Simulation summary

formula & space group & system & functional & remark & directionally averaged hole effective mass (harmonic mean) [m₀] \\
\hline
rhombohedral Zn2LaBiO6 & #148 & +1.8% [11-20]/[1-100] shear strain & r²SCAN & doubtful & 1.574 \\
α-PbO2-type MgH2 & - & - & vdW-DF-cx & - & 1.176 \\